DFT results

## (11-20)-oriented Ru<sub>2</sub>N surface (space group R-3m), 5.4 Å slab
GGA-PBEsol results
DOS within ~0.2 eV of E<sub>F</sub>: 0.782 states/eV per atom

## InGa<sub>2</sub>Al<sub>3</sub>Te<sub>6</sub>, neutral Al-on-Ga antisite in a sheet, 36-atom simulation cell
GGA-PBE results
remark: doubtful
CBM depth below vacuum: 3.38 eV

## NbW<sub>2</sub>MoS<sub>8</sub> (space group P3m1), substitutional In on the W site (site 1 of 2), 1 of 6 replaced
PBE+D3(BJ) results
DOS within ~0.4 eV of E<sub>F</sub>: 0.285 states/eV per atom

## Mg<sub>2</sub>HgZnO<sub>4</sub> (space group Amm2)
GGA-PBE results
formation energy: -1.65 eV/atom